We ran r²SCAN on a Ga atom (bonded to 4 O; 3.60 Å from the defect) at interstitial H (charge +1; as a hydroxyl; nearest metals Ga at 2.4 Å, In at 2.6 Å, In at 2.8 Å, Zn at 2.9 Å and Ga at 3.1 Å) in amorphous InGaZnO4 quenched at 270 K/ps (remark: not checked against measurements; a learned potential made the glass; without the cell's charged background, about 0.2 eV higher per unit of positive charge; with the core hole its sign may differ) and found that its initial-state Ga 1s binding-energy shift (relative to its element's mean in the defect-free film) is -0.03 eV and its initial-state Ga 1s binding-energy shift (relative to the same atom without the defect) is 0.06 eV.